DFT results

| Formula | Space group | System | Method | Distance from the Cl atom to its nearest neighbour, Al (charge +1) [Å] |
|---|---|---|---|---|
| zinc-blende aluminium arsenide | F-43m, No. 216 | chlorine in an interstitial position | DD-RSH-CAM | 2.17 |